compound	symmetry	theory	remark	formation energy from the elements [eV atom⁻¹]
iron silver sulfide Fe2AgS4	No. 227	GGA-PBEsol	not the ground state	-0.37
intermetallic Co9AgSn2	No. 164	HSE	doubtful	-0.04